cubic intermetallic ZnAl3 (Pm-3m, #221) by r2SCAN -> ΔHf 0.04 eV per atom
orthorhombic yttrium indium telluride (Y4InTe3) (Cmmm, #65) by r²SCAN, from the optical spectrum -> intraband plasma frequency 3.39 eV